Computed values

r2SCAN+rVV10 gives a gain peak (mostly the O-H stretch of hydrogen-bonded OH bonded to Si) in the infrared difference spectrum (after less before, reacting groups only, field normal to the surface, 20 cm-1 line width) of the step O-HfCl3* + MeNH2 → O-HfCl2(NHMe)* + HCl (earlier: HfCl4 binds at O-H and loses Cl as HCl) on α-cristobalite SiO2(101) with 4.9 single silanols per nm² (1.6 nm² cell) (remark: such values missed their lab check in r2SCAN+rVV10; the product may have lower forms) a ν̃_harm of 3091 cm^-1.
DFT-r2SCAN gives an O atom (bonded to 1 In and 3 Zn; 3.20 Å from the defect) at interstitial H (charge +1; as a hydroxyl; nearest metals In at 2.5 Å, Zn at 2.5 Å, Zn at 2.6 Å, Zn at 2.8 Å and Zn at 2.8 Å) in amorphous In-Zn mixed oxide with a molar In-to-Zn ratio of 1:5 (remark: such values missed their lab check; a learned potential made the glass; includes a lasting rearrangement of the glass; the sign means little, as η is near 1) a ¹⁷O quadrupolar coupling constant C_Q of 3.36 MHz and a quadrupolar asymmetry of 1.
r2SCAN ΔSCF on r2SCAN+rVV10 geometries predicts that a C atom (in C9H24HfN3O3; bonded to 3 H and N; one of 3 alike) of the adsorbed product of the step O-Hf(NEtMe)3* + O3 → O-Hf(NEtMe)2(NMeCHMe-OOOH)* (earlier: Hf(NEtMe)4 binds at O-H and loses NEtMe as HNEtMe) on hydroxylated (-111) face of monoclinic-phase HfO2 bearing 2.3 terminal and 2.3 bridging OH groups per square nanometer (surface coverage 0.76 nm⁻²) (remark: not checked against measurements; the product may have lower forms) has a core-level shift of C 1s, referenced to C bonded to 3 H and N in isolated Hf(NEtMe)4, mean of 4 such atoms of 0.01 eV, an initial-state part of the C 1s shift relative to C bonded to 3 H and N in gaseous Hf(NEtMe)4, a mean over 4 such atoms of 0.76 eV and a C 1s CLS final-state contribution (ref. C bonded to 3 H and N, gaseous Hf(NEtMe)4, mean over 4 such atoms) of -0.75 eV.
BEEF-vdW on rev-vdW-DF2 geometries gives an ordered monolayer of the carboxylic acid C19H38O2 (R-COOH → RCOO* + ½ H2, R = octadecyl) on bare Co(0001) (remark: this kind of calculation missed its lab check) a surface coverage that minimizes the energy per molecule (out of 3.81, 4.76 and 5.44) of 3.81 molecules/nm².
DFT-HSE06 predicts that an Au substitutional on Si (Au_Si) in beta-SiC (3C polytype, charge +2, spin 1/2, about C3v symmetry, nucleus: Si with 4 C at 1.87 to 1.88 Å, 5.03 Å from the atom with the most spin, mean of 3 alike) (remark: the isotropic part lacks core polarization) has a ²⁹Si principal hyperfine coupling constant (smallest in magnitude) of -1.19 MHz, a ²⁹Si A-tensor principal component of second-largest magnitude of -1.57 MHz and a largest-magnitude principal value of the ²⁹Si hyperfine tensor of -5.26 MHz.
r2SCAN with HSE06 band edges gives a Te substitutional on As (Te_As) in ordered Ga0.875Al0.125As (F-43m) (site 16e of an ordered alloy, 4 Ga neighbours, ⟨d⟩ = 2.46 Å) (remark: a further charge may be stable; this method missed its lab check) a highest stable charge q of 1 e and a lowest stable net charge of 0.00 e.
DFT-HSE06 predicts that a P interstitial (P_i) in orthorhombic YF3 (chemical potentials referenced to the elemental phases) (remark: a lower state may be missing; not checked against measurements) has a defect formation energy ΔHD,q (q = -3, EF = EV) of 27.92 eV, a defect formation energy ΔHD,q (q = -4, EF = EV) of 37.72 eV and a defect formation energy ΔHD,q (q = -5, EF = EV) of 47.73 eV.
HSE06 ΔSCF on r2SCAN+rVV10 geometries gives a C atom (in C2H6N; bonded to 3 H and N; one of 2 alike) of reacted Sn(NMe2)4 (split into C6H18N3Sn (on In) and C2H6N (on P)) on clean InP(110) (surface coverage 0.68 nm⁻²) (remark: its lab check passed, but had no case like this; other products may be lower) a C 1s core ionization energy (relative to the vacuum level of the surface with no adsorbate, calibrated using one experimental peak) of 290.45 eV.
DFT-r2SCAN gives the C-F pair (C_Si–F_i) in diamond cubic Si (spin magnetic moments of 0 and 1 μB in charge states +1 and 0, respectively) (remark: one charge is never the lowest (negative U); such values missed their lab check) a reorganization energy in charge state +1, from the optimized geometry of charge state 0 of 0.17 eV, a mean number of phonons emitted (Huang–Rhys factor) on relaxing in charge state +1 from the charge 0 geometry of 5.3, an effective phonon energy ħΩ in charge state +1, along the +1/0 configuration coordinate of 32 meV, an effective phonon energy ħΩ in charge state 0, along the +1/0 configuration coordinate of 21 meV and an emission linewidth at 0 K for hole capture by the 0 charge state of 0.20 eV.
HSE06 on r2SCAN geometries gives an O atom (neighbours Zn at 2.04 Å (which has 4 O), Zn at 2.10 Å (4 O), In at 2.15 Å (5 O), In at 2.16 Å (5 O); 3.14 Å from the defect) at an O vacancy with one H 2.0 Å away (charge 0; as H on metal; the missing O was bonded to 2 In and 2 Zn; the metals nearest to the vacant site are In at 2.1 Å, In at 2.2 Å, Zn at 2.2 Å, Zn at 2.4 Å and Zn at 3.4 Å) in amorphous InGaZnO_x (In/Ga/Zn molar ratio 2/1/1) (remark: a learned potential made the glass; it may ionize in a larger cell; this form is never the stable one in HSE06) a spin-up minus spin-down s-electron count in the atomic PAW sphere of 0.007 electrons and an atomic p spin population (PAW sphere) of 0.038 electrons.
RPBE gives an As dangling bond (back-bonds to one As, one Ga and one In) near Al2O3 on In0.5Ga0.5As(001) with an As-terminated surface (1.4 Å into the In0.5Ga0.5As from interface 2, the lower As-terminated (001) face of In0.5Ga0.5As against Al2O3, total charge 0, reaction: among the atoms of As-H + HCl, a step that breaks As-H, As-H and Ga-As and forms As-As and H-H) (remark: one path at one site in one model; not checked against measurements) a reaction energy ΔEr (EFS − EIS) of 0.73 eV.
DFT-HSE06 gives a threefold-coordinated Si site (two Si neighbors, one O neighbor) with Br added to its dangling bond near the HfO2/Si(001) boundary (top interface HfO2/Si(001), no. 1, 0.5 Å on the Si side) (remark: one site in one model; shallow levels aren't counted; a lower structure may be missing; the passivant also bonds to other atoms) a charge state stable for all Fermi levels in the Si band gap of 0.00 e.
DFT-r2SCAN gives an ordered substitutional alloy with Y occupying 1/4 of the Al sites in AlN (P63mc) (hexagonal wurtzite, P3m1-symmetric Al3YN4 cell with no net charge, containing pure Y (0001) atomic layers, stretched along [0001], free of lateral and shear stress) (remark: the cell distorts with no load, and only one orientation of that was followed; a plane has slipped, so the cell is no longer wurtzite) a true stress at 1% elongation of 3.57 GPa, a true stress at 2.5% elongation of 8.85 GPa, a true stress at 5% elongation of 17.2 GPa, a true stress at 7.5% elongation of 24.6 GPa, a true stress at 10% elongation of 30.2 GPa and a true stress at 12.5% elongation of 33.8 GPa.
HSE06 ΔSCF gives a Ga atom (bonded to 4 O at 1.75 to 1.94 Å; 3.3 Å from the defect's centre; 4.8 Å into the amorphous InGaZnO4 from the interface) at an O vacancy with added H (charge +3; 2.4 Å into the amorphous InGaZnO4 from the interface) in a stack of a-SiO2 on a-InGaZnO4 (model 2) (remark: atoms' shifts narrowly missed their lab check; one small model of the interface; includes a wider rearrangement of the stack; an unsure alignment; atoms move off their sites; the passivant doesn't stay bonded at the defect) a ΔBE(Ga 2p) vs. the interior mean of defect-free amorphous InGaZnO4 of 0.73 eV.
DFT-r2SCAN predicts that one fluorine atom introduced into the amorphous W64B20N16 structure (strongest binding site in one cell, W neighbor distances 2.12/2.25/2.39 Å) (remark: a most stable site has a host atom moved to another place, and a lower one may have been missed; a learned potential made the glass) has a F Bader charge of -0.80 e, an estimated partial volume per F atom of 5.0 Å3 and a largest shift in a host atom's position (one nitrogen atom) of 1.88 Å.
DFT-HSE06 gives P on Si's site near the interface of nitrided SiO2 on the polar faces of 4H-SiC (3.3 Å into 4H-SiC from interface 1, Si face (0001) of 4H-SiC against nitrided SiO2) (remark: one site in one model; shallow levels aren't counted) an equilibrium charge state for EF = E_VBM of 4H-SiC of 1 e and a q(EF = EC), 4H-SiC of -1 e.
transition-state theory on ωB97M-V//r2SCAN+rVV10 gives the reaction SiH4(g) + Cl* → SiH3* + HCl(g) (exchange with a surface group; the two bonds swap partners) at a surface Ge atom on Cl-covered Ge(110) (1.36 nm² cell) (remark: not checked against measurements; includes the strain of a crowded layer) a log10 r (r in s⁻¹ per free site), from the gas phase at 1 Torr and 300 °C of -20.5, a log10 r (r in s⁻¹ per free site), from the gas phase at 1 Torr and 400 °C of -17.0, a log10 r (r in s⁻¹ per free site), from the gas phase at 1 Torr and 500 °C of -14.4, a log₁₀ of the first-order rate constant for reaction from the adsorbed state, in s⁻¹, at 300 °C of -13.9 and a log₁₀ of the first-order rate constant for reaction from the adsorbed state, in s⁻¹, at 400 °C of -10.3.
PBE0-D3(BJ)/SMD//B3LYP-D4 predicts that water attack on cluster-modeled SiGe (SiF3-Ge(SiH3)3) with Si-Ge bond rupture in aqueous solution (3 additional explicit water molecules, pure water, associative mechanism) (remark: this method missed its lab check; the change with temperature is unreliable; ωB97M-V's barriers for Ge and SiGe are far above those from measured etch rates) has a log₁₀(k_TST/s⁻¹) per bond (pure H₂O, 80 °C) of 3.4 and a log₁₀(k_TST/s⁻¹) per bond (pure H₂O, 160 °C) of 3.7.
binary-encounter-Bethe (BEB) theory on Hartree-Fock orbitals with an ωB97M-V threshold predicts that gaseous Ge(MeCp)2 (name: bis(methylcyclopentadienyl)germanium) (remark: this method missed its lab check) has a total electron ionization (EI) cross-section maximum of 31.0 Å².
a collision-limit estimate on PBE0-D3(BJ) predicts that the gas-phase reaction LaCp2Cl → LaCp2 + Cl (remark: not checked against measurements) has a common logarithm of an upper bound on the high-pressure-limit rate constant in s⁻¹ at 200 °C of -40.4, a common logarithm of an upper bound on the high-pressure-limit rate constant in s⁻¹ at 300 °C of -30.4 and a common logarithm of an upper bound on the high-pressure-limit rate constant in s⁻¹ at 400 °C of -23.4.
rev-vdW-DF2 predicts that solid Ca(C9H18N)2(tmeda) (C9H18N has SMILES CC1(C)CCCC(C)(C)[N-]1) (crystalline molecular solid, C2/c symmetry, primitive-cell Z = 2) (remark: this method missed its lab check on differences between like compounds; this functional's sublimation energies depend on the pseudopotentials) has a magnitude of the static lattice energy (vibrations neglected) of 157.4 kJ/mol, a ΔH_subl at 298 K (est., static energy less 2RT) of 152.4 kJ/mol, an energy required to separate the crystal into isolated molecules frozen at their crystal geometry of 160.7 kJ/mol and a molecular relaxation energy (gas-phase minimum minus isolated molecule at its crystal geometry) of -3.3 kJ/mol.
r2SCAN+rVV10 gives the ligand transfer F* + BCl3 → Cl* + BFCl2, which hands Cl to a top La atom (originally bonded to 9 F; already with 2 Cl in place of as many F) on LaF3(0001) (1.33 nm² cell) (remark: this method missed its lab check on barriers; a more strongly bound state lies off this path; other bonds change too; the saddle may be that of another motion) an overall activation barrier including product desorption (maximum energy increase from any state to a subsequent one) of 0.51 eV.
DFT-r2SCAN gives P at the coincidence interface of Mo(110) with β-Si3N4(0001) (one solute atom per 1.05 nm², matched at 15:2 surface cells, rotated by 19.5°, Si3N4 strained by 3.6% and 1.5%) (remark: this method missed its lab check; an idealized interface, with no sites tried inside the Si3N4; the fracture surfaces are metastable; may not be fully relaxed; the parted face has a broken bond, near which the guest sits; includes a transfer of charge that parted faces wouldn't have) a Rice-Wang strengthening energy per solute atom (positive = strengthening, negative = embrittling), solute remaining on the Si3N4 surface of 0.61 eV.
G0W0@ωB97X-D3(BJ)//ωB97X-D3(BJ) predicts that gaseous WF5(NHtBu) (name: (tert-butylamido)pentafluorotungsten) (remark: not checked against measurements) has a BE of occupied level 7 (levels counted from the highest, degeneracies grouped) of 14.0 eV, a BE of occupied level 8 (levels counted from the highest, degeneracies grouped) of 14.5 eV, a BE of occupied level 9 (levels counted from the highest, degeneracies grouped) of 14.5 eV, a BE of occupied level 10 (levels counted from the highest, degeneracies grouped) of 14.8 eV, a BE of occupied level 11 (levels counted from the highest, degeneracies grouped) of 15.0 eV and a BE of occupied level 12 (levels counted from the highest, degeneracies grouped) of 15.4 eV.